DFT results

We ran r²SCAN on ZrFe4Al8 (space group I4/mmm, No. 139) and found that its cell volume per atom is 14.1 Å^3/atom. We ran r²SCAN on AlSiTe (space group R-3m) and found that its magnetic moment is 0.00 μ_B/atom.